Simulation summary

Within r²SCAN+rVV10, SnGa₄Sb₂Se (space group I4̄2m, tetragonal) (temperature: 300, grain: 1) is found to have a phonon thermal conductivity κph in the direction where it is highest, from the Boltzmann equation with r2SCAN at 300 K of 11.70 W m-1 K-1, a directionally averaged lattice thermal conductivity κl at 300 K for a monoisotopic composition (Peierls–Boltzmann equation, r2SCAN) of 11.22 W m-1 K-1, a 4ph scattering rate Γ_4ph normalised by the total rate for heat-carrying modes at 300 K (BTE with r2SCAN force constants) of 12.6 %, a MFP below which phonons contribute 50% of κ_lat at 300 K (r²SCAN, BTE) of 153.6 nm, an a-axis lattice thermal conductivity at 300 K (r2SCAN, phonon BTE) of 11.70 W m-1 K-1 and a phonon thermal conductivity along b at 300 K from r²SCAN Boltzmann transport calculations of 11.70 W m-1 K-1.

Lu2WO6 (space group P212121) (temperature: 300) was studied in r²SCAN, where its phonon thermal conductivity κph in the direction where it is highest, from the Boltzmann equation with r2SCAN at 300 K equals 3.13 W m-1 K-1, its directionally averaged lattice thermal conductivity κl at 300 K for a monoisotopic composition (Peierls–Boltzmann equation, r2SCAN) equals 3.10 W m-1 K-1, its 4ph scattering rate Γ_4ph normalised by the total rate for heat-carrying modes at 300 K (BTE with r2SCAN force constants) equals 4.6 %, its MFP below which phonons contribute 50% of κ_lat at 300 K (r²SCAN, BTE) equals 46.0 nm, its a-axis lattice thermal conductivity at 300 K (r2SCAN, phonon BTE) equals 3.13 W m-1 K-1 and its phonon thermal conductivity along b at 300 K from r²SCAN Boltzmann transport calculations equals 3.01 W m-1 K-1.

Within r²SCAN+rVV10, Zn₂MgP₂ (space group P3̄m1, trigonal) is found to have a phonon thermal conductivity κph in the direction where it is highest, from the Boltzmann equation with r2SCAN at 300 K of 4.35 W m-1 K-1.

MoW₃S₈ (space group P6̄m2, hexagonal) was studied in r²SCAN+rVV10, where its phonon thermal conductivity κph in the direction where it is highest, from the Boltzmann equation with r2SCAN at 300 K equals 184.19 W m-1 K-1 and its increase in lattice thermal conductivity on isotopic purification at 300 K (dispersion-corrected r2SCAN) equals 33.3 %.

Al4Sb3As (space group I-42m) was studied in r²SCAN+rVV10, where its phonon thermal conductivity κph in the direction where it is highest, from the Boltzmann equation with r2SCAN at 300 K equals 41.14 W m-1 K-1.

MgZnSeS (space group P3m1) was studied in r²SCAN, where its phonon thermal conductivity κph in the direction where it is highest, from the Boltzmann equation with r2SCAN at 300 K equals 18.86 W m-1 K-1.

Within r²SCAN, Rb₃BP₂ (space group C2/c, monoclinic) is found to have a phonon thermal conductivity κph in the direction where it is highest, from the Boltzmann equation with r2SCAN at 300 K of 0.77 W m-1 K-1.

Within r²SCAN, BeZn₃O₄ (space group I4̄2m, tetragonal) is found to have a phonon thermal conductivity κph in the direction where it is highest, from the Boltzmann equation with r2SCAN at 300 K of 23.79 W m-1 K-1.

Zn₅Rb₂As₄ (space group Cmcm, orthorhombic) was studied in r²SCAN+rVV10, where its phonon thermal conductivity κph in the direction where it is highest, from the Boltzmann equation with r2SCAN at 300 K equals 1.88 W m-1 K-1.

Within r²SCAN, Cu3TaTe4 (space group P-43m) is found to have a phonon thermal conductivity κph in the direction where it is highest, from the Boltzmann equation with r2SCAN at 300 K of 4.38 W m-1 K-1.

Ag2GaAlTe4 (space group I-4) was studied in r²SCAN+rVV10, where its phonon thermal conductivity κph in the direction where it is highest, from the Boltzmann equation with r2SCAN at 300 K equals 1.63 W m-1 K-1.

AlK₃Te₃ (space group P2₁/c, monoclinic) was studied in r²SCAN, where its phonon thermal conductivity κph in the direction where it is highest, from the Boltzmann equation with r2SCAN at 300 K equals 0.44 W m-1 K-1.

SnNiZr half-Heusler was studied in r²SCAN+rVV10, where its phonon thermal conductivity κph in the direction where it is highest, from the Boltzmann equation with r2SCAN at 300 K equals 18.44 W m-1 K-1.

ULa₆O₁₂ (space group R3̄, rhombohedral) was studied in r²SCAN, where its phonon thermal conductivity κph in the direction where it is highest, from the Boltzmann equation with r2SCAN at 300 K equals 5.01 W m-1 K-1.

MoNdO₄ (space group P2₁/c, monoclinic) (temperature: 300) was studied in r²SCAN, where its phonon thermal conductivity κph in the direction where it is highest, from the Boltzmann equation with r2SCAN at 300 K equals 2.71 W m-1 K-1, its directionally averaged lattice thermal conductivity κl at 300 K for a monoisotopic composition (Peierls–Boltzmann equation, r2SCAN) equals 2.56 W m-1 K-1, its 4ph scattering rate Γ_4ph normalised by the total rate for heat-carrying modes at 300 K (BTE with r2SCAN force constants) equals 11.9 %, its MFP below which phonons contribute 50% of κ_lat at 300 K (r²SCAN, BTE) equals 9.6 nm, its a-axis lattice thermal conductivity at 300 K (r2SCAN, phonon BTE) equals 2.55 W m-1 K-1 and its phonon thermal conductivity along b at 300 K from r²SCAN Boltzmann transport calculations equals 2.42 W m-1 K-1.

Ga₂SrTe₄ (space group Cccm, orthorhombic) was studied in r²SCAN, where its phonon thermal conductivity κph in the direction where it is highest, from the Boltzmann equation with r2SCAN at 300 K equals 2.34 W m-1 K-1.

Within r²SCAN, CsAsTeO6 (space group P312) is found to have a phonon thermal conductivity κph in the direction where it is highest, from the Boltzmann equation with r2SCAN at 300 K of 8.69 W m-1 K-1.

SnBeSb₂ (space group I4̄2d, tetragonal) was studied in r²SCAN+rVV10, where its phonon thermal conductivity κph in the direction where it is highest, from the Boltzmann equation with r2SCAN at 300 K equals 21.05 W m-1 K-1.

α-quartz-type BeF₂ was studied in r²SCAN, where its phonon thermal conductivity κph in the direction where it is highest, from the Boltzmann equation with r2SCAN at 300 K equals 3.57 W m-1 K-1 and its lattice thermal conductivity enhancement on isotopic purification at 300 K (r2SCAN) equals 0 %.

AgIn5Te8 (space group P-42m) was studied in r²SCAN, where its phonon thermal conductivity κph in the direction where it is highest, from the Boltzmann equation with r2SCAN at 300 K equals 2.29 W m-1 K-1.

BeCd₂O₃ (space group Cmc2₁, orthorhombic) was studied in r²SCAN, where its phonon thermal conductivity κph in the direction where it is highest, from the Boltzmann equation with r2SCAN at 300 K equals 6.09 W m-1 K-1.

ilmenite-type SnZnO₃ (space group R3̄, rhombohedral) was studied in r²SCAN, where its phonon thermal conductivity κph in the direction where it is highest, from the Boltzmann equation with r2SCAN at 300 K equals 7.54 W m-1 K-1 and its lattice thermal conductivity enhancement on isotopic purification at 300 K (r2SCAN) equals 1.22 %.

Within r²SCAN+rVV10, wurtzite-stannite CdCu₂SiSe₄ is found to have a phonon thermal conductivity κph in the direction where it is highest, from the Boltzmann equation with r2SCAN at 300 K of 3.13 W m-1 K-1.

ScBiS₃ (space group R3c, rhombohedral) was studied in r²SCAN+rVV10, where its phonon thermal conductivity κph in the direction where it is highest, from the Boltzmann equation with r2SCAN at 300 K equals 2.99 W m-1 K-1.